Simulation summary

PtCoNi6 [R-3m] by GGA-PBEsol => density 11.28 g/cm³, mean distance to the nearest neighbour 2.374 Å, lattice constant a 3.980 Å, lattice constant c 19.50 Å, mean distance from the Pt site to its 8 nearest neighbours 2.487 Å
ordered GaP0.6As0.4 [R3m], -2.25% isotropic strain within the (0001) plane by vdW-DF2 => volume 23.2 Å³ per atom
Pb3Hf2TiO9 [P4/mmm], under 4 GPa by MS2 => volume 13.0 Å³ per atom
ZrTiSi4 [Amm2], +3% biaxial strain in the (001) plane, other dimensions held by PET-MAD-S 1.6 (machine-learned potential) => energy relative to the unstrained cell 27.10 meV/atom, mean in-plane stress, positive in tension 8.651 GPa